First-principles data

| crystal | space group | case | functional | result |
|---|---|---|---|---|
| Na2ZnMnCl6 | R3, no. 146 | at the lattice parameters of Na2CdMnCl6 | PBEsol | largest local magnetic moment (spin contribution) 4.418 μ_B; MCA energy (positive for easy-axis anisotropy) -0.001 meV/atom; magnetocrystalline anisotropy energy density (positive for an easy axis) -0.004 MJ/m³; orbital contribution to the magnetic moment of the most magnetic element 0.003 μ_B |
| Mg3TaO4 | Cmmm, no. 65 | - | PBEsol | formation enthalpy -2.26 eV atom⁻¹ |